DFT (r2SCAN) gives Se2 Sn1 Sr1 (space group R-3m) a formation energy from the elements of -1.34 eV per atom.
DFT-PBEsol gives Ga2 Ni4 Y1 Zr1 (space group P-6m2) a formation energy from the elements of -0.59 eV per atom.
LAK predicts that Al1 B1 Ga2 N3 Sb1 (space group Pm) (remark: doubtful: it includes the strain energy of another functional's geometry) has a formation energy from the elements of -0.34 eV per atom.
DFT (LDA) gives Ru2ZnAl3 (space group Cmmm) (remark: doubtful: it includes the strain energy of another functional's geometry) a formation energy from the elements of -0.52 eV per atom.
DFT-PBEsol gives Cu2 In1 Ni1 (space group P4/mmm) a formation energy from the elements of -0.03 eV per atom.
r²SCAN+SOC gives Cu2 Mg6 Pd1 (space group P-3m1) a formation energy from the elements of -0.16 eV per atom.
DFT (r2SCAN) predicts that Mn3 Sn2 Ti6 Tl1 (space group Cmmm) has a formation energy from the elements of -0.10 eV per atom.
OFR2 predicts that Pt10PdAu (space group C2/m) has a formation energy from the elements of 0.01 eV per atom.
AM05 predicts that Ni3 Sn1 (space group I4/mmm) has a formation energy from the elements of -0.23 eV per atom. When Ni3 Sn1 (MgCd3 type, P63/mmc) is measured, the formation enthalpy is -24.6 kcal/mol, or -0.267 eV/atom (298 K).
DFT (LDA) predicts that Au2AgCoIn2 (space group C2) (remark: not the ground state; doubtful: it includes the strain energy of another functional's geometry) has a formation energy from the elements of 0.07 eV per atom.
hybrid DFT (HSE06) gives Si1 Y2 (space group I4/mcm) (remark: doubtful: it includes the strain energy of another functional's geometry) a formation energy from the elements of -0.57 eV per atom.
DFT (r2SCAN) gives Al2 Ga1 La1 Pd1 (space group Imm2) a formation energy from the elements of -0.75 eV per atom.
r²SCAN+rVV10 predicts that Br4 Li1 Ru1 (space group I-4) has a formation energy from the elements of -0.72 eV per atom.
MACE-MPA-0 (machine-learned potential) gives Ag1 Au1 Ti4 (space group P4/mmm) a formation energy from the elements of -0.20 eV per atom.
vdW-DF-cx predicts that O6 Sb1 Sn1 Ta1 (space group C2) (remark: doubtful: it includes the strain energy of another functional's geometry) has a formation energy from the elements of -2.06 eV per atom.
DFT (r2SCAN) gives Ni1 Ti1 Zr2 (space group P4/mmm) a formation energy from the elements of -0.16 eV per atom.
DFT (r2SCAN) predicts that Ag1 F4 Mg1 (space group P2₁/c) has a formation energy from the elements of -2.52 eV per atom.
HSE06+D3(BJ) predicts that Ag3 Br4 Cl4 Cu1 (space group C2/m) (remark: doubtful) has a formation energy from the elements of -0.45 eV per atom.
hybrid DFT (HSE06) predicts that Cu1 Hf1 Nb1 Ti1 (space group P4mm) has a formation energy from the elements of 0.05 eV per atom.
TPSS gives Ca1 Cs2 H4 (space group I4/mmm) a formation energy from the elements of -0.39 eV per atom.
MACE-MPA-0 (machine-learned potential) predicts that Mg3ZnSe4 (space group R-3m) has a formation energy from the elements of -1.03 eV per atom.
DFT-PBEsol gives Al3 Ge2 Li1 Y3 (space group P-62m) a formation energy from the elements of -0.66 eV per atom.
DFT (r2SCAN) gives As1 Cd1 S1 Sc1 (space group R3m) a formation energy from the elements of -1.02 eV per atom.
MS2 gives cubic BaF2 (space group Fm-3m) (started as C2/m) (remark: doubtful: it includes the strain energy of another functional's geometry) a formation energy from the elements of -3.82 eV per atom. Experimentally, it has a formation enthalpy of -286.9 kcal/mol (single crystal, 298 K).
DFT (r2SCAN) gives Cs1 In1 S2 (space group R-3m) a formation energy from the elements of -1.10 eV per atom.
DFT (LDA) predicts that Al2 Ga3 N2 Sb3 (space group I-4m2) (remark: doubtful: it includes the strain energy of another functional's geometry) has a formation energy from the elements of -0.09 eV per atom.
DFT (r2SCAN) predicts that Sn2CdS2Se (space group P3m1) has a formation energy from the elements of -0.49 eV per atom.
DFT (r2SCAN) predicts that Ge1 Ta1 V1 (space group I4/mmm) has a formation energy from the elements of -0.42 eV per atom.
SevenNet-0 (machine-learned potential) gives Li2HgGeTe4 (space group I-42m) a formation energy from the elements of -0.46 eV per atom.
DFT (r2SCAN) gives MgZn3Ge2O8 (space group R-3m) a formation energy from the elements of -1.92 eV per atom.
BEEF-vdW predicts that Cl4 Na1 O1 Ta1 (space group C2) has a formation energy from the elements of -1.90 eV per atom.
hybrid DFT (HSE06) predicts that Cu1 Pt5 (space group Cmmm) has a formation energy from the elements of -0.13 eV per atom.